{"formula": "Ga6AlPSb6", "sg": "Imm2", "xc": "HSE", "computed band gap [eV]": 0.9}
{"formula": "HfZr₃Co₄Pt₄In₄", "sg": "P4̄3m", "case": "spins tetrahedral", "xc": "LDA", "DOS within ~0.4 eV of EF [states/eV per atom]": 0.775, "maximum site-projected spin moment [μB]": 0.801}
{"formula": "CaAuGa₆", "sg": "P4/mmm", "case": "+1.5% biaxial strain in the (001) plane", "xc": "r²SCAN", "E_strain [meV/atom]": 1.176, "mean in-plane stress σ∥ (positive = tensile) [GPa]": 0.815}
{"formula": "Zn3SbI3", "sg": "Pm", "xc": "HSE12", "computed band gap [eV]": 2.1}
{"formula": "Pt₄GeTe₅", "sg": "R3̄m", "case": "-2.4% biaxial strain in the (11-20) plane", "xc": "HSE", "DOS within ~0.2 eV of EF [states/eV per atom]": 0.403}
{"formula": "ScHf₂NbC₄", "sg": "P2/m", "xc": "GGA-PBEsol", "heat of formation [eV atom⁻¹]": -0.8}
{"formula": "Zr₄Ta₄SiGe₃", "sg": "Pm", "xc": "GGA-PBEsol", "elastic-constant Debye temperature TD [K]": 381.2}
{"formula": "CuAl", "sg": "R3̄m", "xc": "LDA", "remark": "doubtful: it includes the strain energy of another functional's geometry", "heat of formation [eV atom⁻¹]": -0.1, "experiment": "CuAl (C2/m): formation enthalpy = -9.8 kcal/mol, or -0.212 eV/atom (298 K)"}
{"formula": "Na₂SiMoN₄", "sg": "I4̄", "case": "+1.5% biaxial strain in the (001) plane", "xc": "HSE", "computed lowest direct bandgap [eV]": 3.704, "E_strain [meV/atom]": 2.185, "mean in-plane stress σ∥ (positive = tensile) [GPa]": 1.710}
{"formula": "CeCu2Sn2", "sg": "I4/mmm", "xc": "r²SCAN", "volume [Å^3/atom]": 21}
{"formula": "Cs2KRbMg2Cd2Sb4", "sg": "Fmm2", "case": "+1.2% uniaxial strain along [100]", "xc": "HSE", "electron band mass [m_0]": 0.18}
{"formula": "SnCd3SeTe3", "sg": "Amm2", "case": "+3% shear strain between [100] and [010]", "xc": "r²SCAN", "computed lowest direct bandgap [eV]": 1.024}